Calculations on interstitial C next to a vacancy of Al in Al3Lu (space group Pm-3m) with RPBE + defect scattering theory (remark: not checked against measurements) yield a dilute-limit defect resistivity per at.% of 17.8 μΩ cm per at.%.